First-principles data

We ran GGA-PBEsol on Ag at the Σ9 (114)[1-10] symmetric tilt grain boundary in fcc Cu (GB solute coverage = 0.92 atoms nm⁻²) (remark: the same calculation in r2SCAN missed its lab check; a lower structure may exist) and found that its segregation energy at the most favorable segregation site, referenced to the lowest-energy bulk Cu site (negative means segregation is favorable) is -0.48 eV.